compound	system	theory	remark	Ge(attacked)–Se(leaving) distance [Å]	Ge···N separation of the attacked centre and the guest molecule's N [Å]	internuclear distance r from the transferred H to the N of the attacking molecule [Å]	leaving Se–transferred H separation [Å]
amorphous GeSe2 network	reaction Ge-Se + NH3 → Ge-NH2 + H-Se of one molecule with one Ge-Se bond, at one 2.4 Å bond picked for a low product, with the attacked Ge bonded to 4 Se, and the leaving Se to 1 Se and 1 Ge at an angle of 108° to the bond, in the product	r2SCAN+rVV10	a learned potential made the glass	5.29	1.82	2.53	1.48